monoclinic HfO2 [P21/c, #14], substitutional In on the Hf site complexed with substitutional Zr on the Hf site (In_Hf–Zr_Hf), charge -1; DFT-r2SCAN; Bader charge of one O atom 0.7 Å from the defect center: -1.28 e; net Bader charge of one oxygen atom located 2.4 Å from the center of the defect, for the lower-valued of 2 kinds of site there: -1.36 e; Bader charge of one O atom 2.4 Å from the defect center (higher value of the 2 types at that distance): -1.29 e; Bader charge of one O atom 2.5 Å from the defect center: -1.28 e; Bader charge of one Hf atom 2.7 Å from the defect center: 2.64 e; net Bader charge of one oxygen atom located 2.9 Å from the center of the defect, for the lower-valued of 2 kinds of site there: -1.36 e
BN [F-43m], S on N's site next to interstitial H, charge +1, spin 1/2, about Cs symmetry, nucleus: B with 1 H at 1.34 Å, 2 N at 1.46 Å and 1 S at 1.72 Å, with the most spin; PBEsol on HSE06 geometries (remark: this charge is never the stable one); isotropic ¹¹B hyperfine coupling constant: 27.9 MHz; axial part b of the boron-11 hyperfine tensor (where A∥ = a + 2b): 39.5 MHz; boron-11 quadrupole coupling constant (QCC): 0.94 MHz; N↑ − N↓ in the atom's Voronoi cell: 0.348 electrons